Simulation summary

Hf2ZrTiGe4O16 (Pmm2) / PBEsol / excess enthalpy over a mechanical mixture of Imm2 HfTiGe2O8 and Imm2 HfZrGe2O8 5.121 meV/atom / directionally averaged hole effective mass (harmonic mean) 1.716 m₀